DFT results

With DFT (PBEsol), we obtain for monoclinic Mn2GeMoO7 [Cm, #8] a mean atomic volume of 12.8 Å³ per atom.
With PET-MAD-S 1.6 (machine-learned potential), we obtain for Si4Ge3Sn [Pm] (+0.75% biaxial strain in the (100) plane) a mean atomic volume of 23.0 Å³ per atom.